{"compound": "CdZn7S8", "space_group": "Pm", "system": "Hg substituting for Zn (site 4 of 7), 1 in 14", "method": "HSE06", "remark": "doubtful: it includes the strain energy of another functional's geometry", "substitution energy [eV]": 1.6}
{"compound": "RbScHgF6", "space_group": "P312", "method": "SevenNet-0 (machine-learned potential)", "energy of formation [eV per atom]": -2.9}
{"compound": "Hf3ZrN2", "space_group": "P-3m1", "system": "W substituting for Zr, 1 in 6", "method": "r2SCAN", "density of states within about 0.4 eV of the Fermi level [states/eV per atom]": 0.571}
{"compound": "Ti2Te3 (010) surface", "space_group": "C2/m", "system": "5.6 Å film", "method": "PBEsol", "work function [eV]": 4.5}
{"compound": "L12 FePt3", "space_group": "Pm-3m", "system": "Fe-site Sc, 1 in 8", "method": "PBEsol", "remark": "not the ground state", "density of states within about 0.4 eV of the Fermi level [states/eV per atom]": 1.019, "spin polarisation near the Fermi level [%]": -34.16, "net spin moment of the cell [μB]": 29.81, "largest spin moment on one atom [μB]": 3.296}
{"compound": "Cd6TeSe5", "space_group": "P1", "method": "PBEsol", "energy of formation [eV per atom]": -0.4}
{"compound": "ScCu4Ga3O8", "space_group": "P2/m", "system": "neutral Cu interstitial, 32-atom cell", "method": "BLYP", "calculated widest gap near the Fermi level [eV]": 0.880, "calculated gap between filled and empty levels [eV]": 0.000}
{"compound": "FeIn2Se4 (iron diindium tetraselenide)", "space_group": "I-42m", "method": "PBEsol", "energy of formation [eV per atom]": -0.3}
{"compound": "Pb2CdSe3", "space_group": "P-3m1", "system": "(10-10) surface, 14.6 Å film", "method": "mBEEF", "ionization potential [eV]": 5.1}
{"compound": "PbSnSSe", "space_group": "P21/m", "system": "Se-site Te, 1 in 8", "method": "r2SCAN", "remark": "doubtful: the cells may differ in a second way, such as a distortion that only some of them made, so their differences needn't come from the stated change", "lattice constant a [Å]": 7.534, "lattice constant b [Å]": 4.251, "lattice constant c [Å]": 7.515, "mean distance from the doped site to its 6 nearest neighbours [Å]": 3.182, "change in volume per atom [%]": 2.577}
{"compound": "Sc2ZrNi4Si4", "space_group": "Immm", "system": "Si-site Ga (6-fold site), 1 in 16", "method": "LDA", "remark": "doubtful: it includes the strain energy of another functional's geometry", "substitution energy [eV]": 0.9}
{"compound": "In4AlP2Sb3 (010) surface", "space_group": "Imm2", "system": "8.8 Å film", "method": "r2SCAN", "surface energy [J/m²]": 0.5}
{"compound": "Ni2ZnAl2 (0001) surface", "space_group": "P-3m1", "system": "14.6 Å film", "method": "LDA", "remark": "doubtful: it includes the strain energy of another functional's geometry", "surface energy [J/m²]": 1.9}
{"compound": "Y3Sn7", "space_group": "Cmmm", "method": "HSE12", "density of states within about 0.4 eV of the Fermi level [states/eV per atom]": 0.321}
{"compound": "Ca5ZnO6", "space_group": "C2/m", "system": "Ca-site Na (site 3 of 3), 1 in 20", "method": "WC", "remark": "doubtful: the moment doesn't fit the electron count, so bands are partly filled on this k-mesh", "calculated widest gap near the Fermi level [eV]": 3.519, "calculated gap between filled and empty levels [eV]": 0.000}
{"compound": "BaLaCuS3", "space_group": "Cmcm", "method": "r2SCAN", "energy of formation [eV per atom]": -2.0}
{"compound": "BaSrNi2Pb6", "space_group": "Amm2", "method": "LDA", "volume [Å³ per atom]": 26}
{"compound": "PbTiO3 (lead(II) titanate)", "space_group": "P21/m", "system": "neutral vacancy on the Pb sublattice, 30-atom cell", "method": "HSE06", "calculated widest gap near the Fermi level [eV]": 2.226, "calculated gap between filled and empty levels [eV]": 2.226}
{"compound": "NbV2Ga3F18", "space_group": "P-1", "method": "PBEsol", "remark": "doubtful", "mean electron mass [electron masses]": 4.92}
{"compound": "Ti2Nb2Mo2CoCu", "space_group": "P-4m2", "method": "MACE-MPA-0 (machine-learned potential)", "volume [Å³ per atom]": 15}
{"compound": "YbHBr", "space_group": "P4/nmm", "method": "r2SCAN", "elastic constant C44 [GPa]": 13.47, "Poisson's ratio (Hill average)": 0.194, "longitudinal speed of sound in a polycrystal [km/s]": 2.578, "transverse speed of sound in a polycrystal [km/s]": 1.588, "elastic Debye temperature [K]": 193.2}
{"compound": "Zn2Y3InGe2N8", "space_group": "C2", "method": "TPSSh", "remark": "doubtful: it includes the strain energy of another functional's geometry", "energy of mixing from ZnY2GeN4 and ZnIn2GeN4 in the I-42m structure [meV/atom]": -6.392}
{"compound": "Fe3AuO", "space_group": "Cmcm", "system": "S substituting for O, 1 in 6", "method": "r²SCAN+rVV10", "density of states within about 0.4 eV of the Fermi level [states/eV per atom]": 0.481, "spin polarisation near the Fermi level [%]": -58.13, "net spin moment of the cell [μB]": 57.16, "largest spin moment on one atom [μB]": 3.242}
{"compound": "Ga6Al2P3As5", "space_group": "Pm", "system": "neutral antisite Ga on the Al sublattice (site 1 of 2), 32-atom cell, from the pure elements", "method": "SevenNet-l3i5 (machine-learned potential)", "defect formation energy [eV]": 0.3}